Simulation summary

[r2SCAN+U] cubic BaFeO3, wavelength: 633, thickness: 10: ΔR between polarizations at 633 nm = 0 points, ⟨σ_abs⟩/V over the 400–700 nm band for a small sphere in H₂O = 20.2 μm² per μm³, ⟨σ_abs⟩/V over the 700–1350 nm band for a small sphere in H₂O = 13.7 μm² per μm³, average interband ε2 from 800 to 2500 nm = 7.1
[r2SCAN meta-GGA] Sc3Hf5N8 [R-3m]: ΔR between polarizations at 633 nm = 1 points, color coordinate difference a* − b* = -59.6
[r2SCAN+rVV10] Tm3S4 [Cmmm]: ΔR between polarizations at 633 nm = 12 points, average interband ε2 from 800 to 2500 nm = 0.1, ⟨σ_abs⟩/V over the 700–1350 nm band for a small sphere in H₂O = 30.3 μm² per μm³, ⟨σ_abs⟩/V over the 400–700 nm band for a small sphere in H₂O = 2.8 μm² per μm³
[DFT (PBEsol)] Ho3SnN [Pm-3m], wavelength: 633, thickness: 10: ΔR between polarizations at 633 nm = 0 points, color coordinate difference a* − b* = 1.0
[r2SCAN meta-GGA] ZnIn5O8 [F-43m]: ΔR between polarizations at 633 nm = 0 points, color coordinate difference a* − b* = 16.4
[r2SCAN+rVV10] Ba3Au2O [Cmcm]: ΔR between polarizations at 633 nm = 50 points, average interband ε2 from 800 to 2500 nm = 19.0, ⟨σ_abs⟩/V over the 700–1350 nm band for a small sphere in H₂O = 17.0 μm² per μm³, ⟨σ_abs⟩/V over the 400–700 nm band for a small sphere in H₂O = 21.9 μm² per μm³
[r2SCAN meta-GGA] Ba4SnSb [I41/amd]: ΔR between polarizations at 633 nm = 1 points, color coordinate difference a* − b* = 8.1
[r2SCAN meta-GGA] alpha-Sr2VO4 [I4/mmm]: ΔR between polarizations at 633 nm = 6 points, average interband ε2 from 800 to 2500 nm = 0.1, ⟨σ_abs⟩/V over the 700–1350 nm band for a small sphere in H₂O = 9.4 μm² per μm³, ⟨σ_abs⟩/V over the 400–700 nm band for a small sphere in H₂O = 3.7 μm² per μm³